Computed values

When gaseous SnOI (name: iodooxotin) is calculated with binary-encounter-Bethe (BEB) theory on G0W0 levels//ωB97X-D3(BJ) (remark: not checked against measurements), the position of the maximum in the electron ionisation cross-section is 58 eV. When H-covered cubic TaN(100) at a coverage of 1.3 H atoms/nm², starting from the clean surface (0.77 nm² supercell) is calculated with r2SCAN+rVV10 (remark: the starting surface has a lower form), the N_broken (back bonds, per cell) is 0. When near-interface V_O, amorphous HfO2 on 1L WS2 (3-coordinated site (all Hf) in amorphous HfO2, 6.1 Å away from interface 2) is calculated with HSE06+D3(BJ) (remark: one site in one model), the total spin magnetization in charge state +2 is 0.00 μB and the R_min(Hf-Hf) across the vacancy (charge +2) is 3.85 Å. We ran r2SCAN molecular dynamics on one impact of a neutral 50 eV Ar atom on bare Mo(110) surface (approach at 55° from perpendicular, extrapolated incoming path passing two first-layer Mo atoms at 1.28 and 1.59 Å, target temperature 0 K) (remark: one trajectory, not a mean) and found that its kinetic energy of the atoms remaining in or on the target in the last MD frame (170 fs) is 4.35 eV, its ΔE_pot at end of run (170 fs) is 2.90 eV and its energy dissipated by the damping representing the surrounding solid by the end of the 170 fs run is 0.67 eV. When W on Ga's site in wurtzite GaN (space group P63mc) (charge +2, spin 1/2, about Cs symmetry, nucleus: Ga with 4 N at 1.93 to 2.03 Å, 3.28 Å from the atom with the most spin) is calculated with DFT-HSE06, the e²qQ/h for ⁶⁹Ga is 23.9 MHz, the quadrupolar asymmetry parameter η_Q is 0.03, the spin density integrated over the atom's Voronoi cell is 0.015 electrons, the s contribution to the site's PAW-sphere spin magnetisation is 0.005 electrons, the spin-up minus spin-down p occupation in the atom's PAW sphere is 0.010 electrons and the N_d↑ − N_d↓ in the atom's PAW sphere is 0.002 electrons. When CHCHNH2* → CHCHNH* + H* on the Ni/Si-terminated NiSi(010) surface (lattice parameters b < a < c) is calculated with harmonic transition-state theory on rev-vdW-DF2 (remark: this method missed its lab check on barriers), the log10 of the forward rate constant in s⁻¹ at 200 °C is 9.1, the log10 of the forward rate constant in s⁻¹ at 300 °C is 10.0, the log10 of the forward rate constant in s⁻¹ at 400 °C is 10.6 and the log10 of the reverse reaction rate per site in s⁻¹ at unit coverages and 300 °C is 4.2. When aqueous [Ce(C10H12N2O8)(H2O)2]⁻ ⇌ [Ce(C10H12N2O8)(OH)]²⁻ + H2O + H⁺ (ligand, in any protonation state: ethylenediaminetetraacetate) is calculated with PBE0-D3(BJ)/SMD//B3LYP-D4 with no outer waters and a literature proton hydration energy (remark: the same calculation in ωB97M-V/SMD missed its lab check; the method's mean absolute error on like measurements is 4.1 log units), the pK_a at 25 °C is 13.7. When Se on O's site in monoclinic ZrO2 (space group P21/c) (on the O site with 3 Zr neighbours at a mean 2.09 Å, net spin 1 μB at charge +1 and 0 μB at charge 0) is calculated with DFT-HSE06 (remark: it has rearranged away from the named sites; one charge is never the lowest (negative U); such energies were too low in their lab check), the vertical photoluminescence energy for electron capture at charge +1 is 2.03 eV and the vertical absorption energy for exciting an electron from the defect at charge 0 to the conduction band is 4.27 eV. We ran HSE06 on r2SCAN geometries on an O atom (bonded to 4 Zn; 3.75 Å from the defect) at interstitial H (charge -1; as a hydroxyl; nearest metals Ga at 2.4 Å, Zn at 2.4 Å, Zn at 2.8 Å, Zn at 3.0 Å and Zn at 3.1 Å) in amorphous Ga-Zn oxide (Ga:Zn = 1:5) (remark: such values missed their lab check; a learned potential made the glass; metals trap two of the electrons, and in HSE06 such forms are almost never as stable as charge +1; includes a lasting rearrangement of the glass) and found that its oxygen-17 quadrupolar coupling C_Q is 1.51 MHz. When an O atom (neighbours Zn at 1.83 Å (which has 3 O), Ga at 1.85 Å (4 O), Ga at 2.15 Å (5 O)) in low-density amorphous InGaZnO4 (4.75 g/cm³) (melt-quench model no. 8, without defects, 1 eV smearing, energy calibration from the experimental ZnO peak position) is calculated with r2SCAN with half a core hole (remark: such values missed their lab check; a learned potential made the glass), the O K-edge absorption onset at a cross section of 0.25 Mb is 531.41 eV, the centroid energy of the O K-edge absorption spectrum between 528 and 548 eV is 538.90 eV, the O K-edge XAS peak position (1st of 4 peaks) is 534.9 eV, the O K-edge XAS peak position (peak 2 of 4) is 537.2 eV, the O K-edge absorption peak energy (3rd of 4 peaks) is 539.4 eV and the O K-edge NEXAFS peak position (4th of 4) is 543.8 eV. When the protolytic elimination of HCl from Ta(CH3)3Cl2 + PH3 to form Ta(CH3)3(PH2)Cl in the gas phase is calculated with CCSD(T)//ωB97X-D3(BJ) (remark: the same calculation in ωB97M-V missed its lab check on transition metals' reaction enthalpies), the enthalpy of reaction at 298 K is 144.4 kJ mol⁻¹. We ran DFT-r2SCAN on the calcium-vacancy pair (Ca_Al–V_N) in wurtzite aluminium nitride (charge -2, atom: Al with 3 N at 1.92 to 1.98 Å, 1.9 Å from the defect) (remark: the vacancy's electrons may be shared out unevenly) and found that its ground-state Bader charge of Al is 1.19 e and its Bader charge difference Δq of Al (defective minus pristine crystal) is -1.21 e. When a Zn atom (bonded to 4 O; 2.78 Å from the defect) at an O vacancy (charge +2; the missing O was bonded to 2 In and 2 Zn; nearest metals In at 2.2 Å, Zn at 2.2 Å, In at 2.3 Å, Zn at 2.8 Å and Zn at 3.4 Å) in a-InZnO (In:Zn = 1:2) is calculated with HSE06 on r2SCAN geometries (remark: such values missed their lab check; a learned potential made the glass), the ⁶⁷Zn NQCC (C_Q) is 26.1 MHz. When a defect pair of a vanadium atom occupying a silicon lattice site and a carbon vacancy in 4H-carborundum (4H polytype, charge -2, spin 1/2, on the hexagonal site of C and the quasi-cubic site of Si, about Cs symmetry, nucleus: Si with 3 C at 1.92 to 1.96 Å and 1 V at 2.58 Å, 2.58 Å from the atom with the most spin, mean of 2 alike) is calculated with PBEsol on HSE06 geometries (remark: the isotropic part lacks core polarization), the A_iso(²⁹Si) is 48.1 MHz and the anisotropic HF interaction constant b for ²⁹Si (defined by A∥ = a + 2b) is 2.55 MHz. We ran r2SCAN+rVV10//rev-vdW-DF2 on the reaction HiPr-amd* → iPr-amd* + H* on Al-terminated Ni2Al3(10-11) (HiPr-amd: N,N'-diisopropylacetamidine, iPr-amd: N,N'-diisopropylacetamidinate) (remark: the same calculation in rev-vdW-DF2 missed its lab check) and found that its transition-state energy relative to the adsorbed reactant is 1.10 eV and its saddle-point energy with respect to the gaseous reactant is -1.34 eV. We ran r2SCAN ΔSCF on r2SCAN+rVV10 geometries on an F atom (in C4F4; bonded to C; F-C 1.34 Å; one of 2 alike) of reacted hexafluorobutadiene (split into C4F4 (on Hf and O) and 2 × F (on Hf)) on bare (001) surface of monoclinic HfO2 (coverage 0.95 × 10¹⁴ cm⁻²) (remark: its lab check passed, but had no case like this; the surface is metastable, as it has a lower form; other products may be lower) and found that its E_B(F 1s) (adsorbate-free surface E_vac = 0, calibrated to one experimental line) is 692.67 eV.